formula, space group, system, theory, remark, result, experiment
SiC, "P-6m2, #187", "ultrathin sheet, 2 monolayers", LDA, doubtful, electron affinity 3.50 eV, "SiC (4H, P63mc): electron affinity 3.55 eV"
YScAlN3, P3m1, -, r2SCAN+rVV10, -, calculated widest gap near the Fermi level 0.646 eV; calculated gap between filled and empty levels 0.646 eV, -
Al8Se7S, "Cm, #8", -, PBE+D3(BJ), -, lattice constant a 33.06 Å; lattice constant b 3.708 Å; lattice constant c 6.422 Å, -
Li3Bi, "P63/mmc, #194", "neutral vacant bismuth site (Va_Bi), 24-atom supercell, Li-rich conditions", PBE+D4, doubtful: it includes the strain energy of another functional's geometry, formation energy 0.91 eV, -